tin germanide (SnGe) (space group No. 194) by r2SCAN+SOC → N(E) within ~0.2 eV of E<sub>F</sub> 0.021 states/eV per atom
hafnium cobalt germanide (HfCoGe<sub>2</sub>) (space group No. 129), (100)-oriented surface, 11.3 Å film by HSE06 (remark: doubtful: it includes the strain energy of another functional's geometry) → surface formation energy 1.9 J m-2